formula & space group & system & method & remark & result \\
\hline
Be$_4$ZrN$_4$ (beryllium zirconium nitride) & Cmcm & - & r²SCAN & - & density 4.09 g/cm³; energy above competing phases 59 meV/atom; cohesive energy 5.76 eV/atom \\
PaV$_{31}$C$_{31}$H & C2/m & - & r²SCAN & - & energy of formation -0.51 eV per atom \\
orthorhombic PtSi & Pnma & - & r²SCAN & - & shear modulus 77 GPa; Young's modulus 202 GPa \\
ThTaN$_3$ (thorium tantalum nitride) & R3c & (10$\bar{1}$4) slab & r²SCAN & may be polar & surface energy 1.91 J/m² \\
Hf5In3 & P63/mcm & - & r²SCAN & - & computed band gap 0.00 eV \\
ZnTe$_2$ (zinc telluride) & P$\bar{4}$2$_1$m & - & r2SCAN+rVV10 & - & density 5.65 g/cm³; energy above competing phases 68 meV/atom; cohesive energy 2.50 eV/atom \\
Si$_8$BC$_6$N & P$\bar{4}$2m & - & r²SCAN & - & energy of formation -0.31 eV per atom \\
YNiGe & Pnma & - & GGA-PBEsol & - & shear modulus 64 GPa; Young's modulus 162 GPa \\